Calculated properties

Q: What does r2SCAN molecular dynamics give for one impact of a neutral 25 eV C atom on β-Si3N4(0001), bare and reconstructed (incident along the normal, on a line that passes 1.78 Å from N 0.8 Å below the top and 0.46 Å from Si 1.9 Å below the top, slab at 0 K, depths below the host's highest atom, negative above it) (remark: one trajectory, not a mean)?
A: The ΔPE at 20.5 fs is 7.93 eV, the ΔPE at 26.3 fs is 6.70 eV, the ΔPE at 74.5 fs is 4.97 eV, the ΔPE at 171.4 fs is 3.32 eV, the ΔPE at 292.5 fs is 0.32 eV and the ΔPE at 450.8 fs is -2.01 eV.

Task: estimate the r2SCAN molecular dynamics result for the recoil ejection of HfBr3 from the surface of clean amorphous HfO2 after addition of HBr at 7.5 nm⁻² (kick along the outward normal to the group HfBr3 as a whole, which has 2 Hf-Br and 1 Hf-O bonds to the surface and whose Hf lies 1.29 Å below the highest atom, 1.19 nm² cell at 0 K, one trajectory after a recoil of 3.584 eV) (remark: may be off, as the trajectory didn't conserve energy well; a learned potential made the glass).
Answer: ΔPE at 41.8 fs 0.64 eV, ΔPE at 91.3 fs 1.53 eV, ΔPE at 154.3 fs 2.00 eV, ΔPE at 235.3 fs 2.06 eV, ΔPE at 329.8 fs 2.39 eV and ΔPE at 424.3 fs 1.84 eV

Q: What does r2SCAN molecular dynamics give for one impact of a neutral 5 eV H atom on reconstructed a-Al2O3 surface with F (incident along the normal, on a line that passes 1.32 Å from F 0.7 Å above the top and 1.45 Å from Al 0.5 Å below the top, slab at 0 K, depths below the host's highest atom, negative above it) (remark: one trajectory, not a mean; a learned potential made the glass)?
A: The ΔPE at 0.3 fs is -0.02 eV, the ΔPE at 2.3 fs is -0.01 eV, the ΔPE at 4.4 fs is 0.10 eV, the ΔPE at 6.4 fs is 0.42 eV, the ΔPE at 8.6 fs is 0.79 eV and the ΔPE at 10.8 fs is 1.42 eV.

Task: estimate the r2SCAN molecular dynamics result for the recoil ejection of F from the surface of α-cristobalite SiO2(101) with 4.9 single silanols per nm², then modified (added HF: 4.9 per nm²) (kick along the outward normal to the F atom, which has no covalent bonds to the surface and lies 1.97 Å below the highest atom, 1.63 nm² cell at 0 K, one trajectory after a recoil of 3.608 eV) (remark: may be off, as the trajectory didn't conserve energy well).
Answer: ΔPE at 8.79 fs 0.92 eV, ΔPE at 23.79 fs 0.62 eV, ΔPE at 39.16 fs 1.04 eV, ΔPE at 53.6 fs 1.77 eV, ΔPE at 68.94 fs 1.70 eV and ΔPE at 84.17 fs 1.98 eV

Task: estimate the r2SCAN molecular dynamics result for one impact of a neutral 25 eV Xe atom on Si(100)-(2×1):Br with one Br per dimer Si atom (incident along the normal, on a line that passes 0.93 Å from Br 2.1 Å above the top and 0.70 Å from Si at the top, slab at 0 K, depths below the host's highest atom, negative above it) (remark: one trajectory, not a mean).
Answer: ΔPE at 1.3 fs -0.02 eV, ΔPE at 11.6 fs 0.01 eV, ΔPE at 22.3 fs 0.43 eV, ΔPE at 33.3 fs 2.94 eV, ΔPE at 45.7 fs 8.94 eV and ΔPE at 48.7 fs 9.26 eV